DFT results

crystal  case  method  remark  result
polar Pca2₁ phase of Hf₀.₅Zr₀.₅O₂ with 6.25 cat.% Sn  (001) film at 0% biaxial strain, one quasi-random Hf15Zr15Sn2O64 cell  r²SCAN+rVV10  -  effective coordination number of Sn 6.5; average bond length of Sn 2.115 Å; effective coordination number of Hf 6.8; average bond length of Hf 2.132 Å; effective coordination number of Zr 6.8; average bond length of Zr 2.145 Å
perovskite-type BaSnO₃  (001) film at +3% biaxial strain, space group Fmmm  r²SCAN+rVV10  not checked against measurements; its symmetry isn't settled  effective coordination number of Sn 5.9; maximum displacement of tin atoms from their ideal sites 0.00 Å; maximum displacement of oxygen atoms from their ideal sites 0.06 Å